Simulation summary

Task: estimate the DFT (r2SCAN) result for the (101̄0) surface plane of WMoC (space group No. 164) (10.5 Å thick film).
Answer: surface energy 3.17 J/m²

Q: What does r2SCAN+D3(BJ)-ATM give for the (0 1 0) surface plane of YbPtGe (space group No. 62) (8.7 Å thick film)?
A: The surface energy is 1.51 J/m².